An O atom (of a hydroxyl; neighbours Ga at 1.94 Å (which has 4 O), Zn at 2.08 Å (4 O), In at 2.46 Å (5 O); H at 0.979 Å; 0.98 Å from the defect) at interstitial H (charge -1; as a hydroxyl; nearest metals Ga at 2.4 Å, In at 2.4 Å, Zn at 2.4 Å, In at 2.7 Å and Ga at 3.4 Å) in amorphous InGaZnO4 generated with a cooling rate of 3 K/ps was studied in HSE06 on r2SCAN geometries (remark: such values missed their lab check; a learned potential made the glass; metals trap two of the electrons, and in HSE06 such forms are almost never as stable as charge +1; includes a lasting rearrangement of the glass), where its oxygen-17 quadrupolar coupling C_Q equals -5.26 MHz and its quadrupolar asymmetry parameter η_Q equals 0.22.